DFT results

- Cr₃Mg₂S₈Ti (R3̄m): r2SCAN and HSE06 frequency of the highest polar LO mode 415 1/cm
- Al₃BC₃ (P6₃/mmc): DFT (r2SCAN) frequency of the highest polar LO mode 1658 1/cm
- Ba₂CuHgO₄ (P4/mmm): r2SCAN and HSE06 frequency of the highest polar LO mode 668 1/cm
- B₂FeO₆Sn (P1̄): r2SCAN+U and HSE06 frequency of the highest polar LO mode 1407 1/cm
- BiAl2S4 (P4/nnc): DFT (r2SCAN) frequency of the highest polar LO mode 528 1/cm
- Y2NiF8 (C2/m): r2SCAN+U and HSE06 frequency of the highest polar LO mode 663 1/cm
- Li2NiO2 (Immm): r2SCAN+U frequency of the highest polar LO mode 741 1/cm
- Ge₂O₅Sr (Cmce): DFT (r2SCAN) frequency of the highest polar LO mode 897 1/cm
- CuGdO₃ (R3̄c): r2SCAN and HSE06 frequency of the highest polar LO mode 664 1/cm
- CoNa₆Se₄ (P6₃mc): r2SCAN and HSE06 frequency of the highest polar LO mode 249 1/cm
- spinel Lu₂MgSe₄: r2SCAN and r2SCAN+rVV10 frequency of the highest polar LO mode 295 1/cm
- O₇S₂Sr (P1̄): DFT (r2SCAN) frequency of the highest polar LO mode 1348 1/cm
- La₂O₇Si₂ (C2/m): DFT (r2SCAN) frequency of the highest polar LO mode 1080 1/cm
- pyrite-type S₂Zn: DFT (r2SCAN) frequency of the highest polar LO mode 266 1/cm
- alpha-INZr (Pmmn): r2SCAN and r2SCAN+rVV10 frequency of the highest polar LO mode 670 1/cm
- Y4MgMn3O12 (P-1): r2SCAN+U and HSE06 frequency of the highest polar LO mode 718 1/cm